compound, space group, functional, largest lasting magnetic moment of any d shell in the paramagnetic regime [μ_B], largest instantaneous d-shell magnetic moment [μ_B], quasiparticle mass enhancement factor m*/m_b
IrTi3O, "Cmcm, orthorhombic", PBEsol+DMFT, 0.149, 1.594, 1.196